DFT results

When Al2Co3NiPt4 in Amm2 is calculated with LDA (remark: doubtful: it includes the strain energy of another functional's geometry), the formation energy is -0.41 eV atom⁻¹.

When YCoGa in P-62m is calculated with SOGGA (remark: doubtful: it includes the strain energy of another functional's geometry), the formation energy is -0.47 eV atom⁻¹.

We ran GGA-PBEsol on SC16 gallium(III) arsenide in Pa-3 and found that its formation energy is -0.19 eV atom⁻¹. In the lab, GaAs (F-43m) shows a formation enthalpy of -17 kcal/mol, or -0.369 eV/atom (298 K).

When Al8LaMg3 in P3m1 is calculated with LDA, the formation energy is -0.15 eV atom⁻¹.

We ran HSE on Sc5CuSe2S6 in R3m and found that its formation energy is -1.87 eV atom⁻¹.

When a nanosheet of SbSe in C2/m (1-layer slab) is calculated with r2SCAN+rVV10 (remark: doubtful: it includes the strain energy of another functional's geometry), the formation energy is -0.06 eV atom⁻¹.

We ran r²SCAN on SnSTe in Imma and found that its formation energy is -0.29 eV atom⁻¹.

We ran MACE-MPA-0 (machine-learned potential) on AlIr3NbSi in I4/mmm and found that its formation energy is -0.71 eV atom⁻¹.

We ran HSE on SnSi3O8 in P-4m2 and found that its formation energy is -2.52 eV atom⁻¹.

We ran r2SCAN+rVV10 on a nanosheet of As2CaGe2 in R-3m (1-layer slab) and found that its formation energy is -0.36 eV atom⁻¹.

We ran GGA-PBEsol on Al4BaGa2 in Cmmm and found that its formation energy is -0.25 eV atom⁻¹.

When AsKO6Se in P312 is calculated with MS-B86bl (remark: doubtful: it includes the strain energy of another functional's geometry), the formation energy is -0.99 eV atom⁻¹.

When HgN2 in C2/m is calculated with GGA-PBEsol, the formation energy is 0.11 eV atom⁻¹.

When BaInSr in F-43m is calculated with LDA (remark: doubtful: it includes the strain energy of another functional's geometry), the formation energy is -0.23 eV atom⁻¹.

When Zr3Au in P4/mmm is calculated with PET-OMAD-S (machine-learned potential), the formation energy is -0.30 eV atom⁻¹.

When Sc6SiZn5 in Cmmm is calculated with LDA (remark: doubtful: it includes the strain energy of another functional's geometry), the formation energy is -0.47 eV atom⁻¹.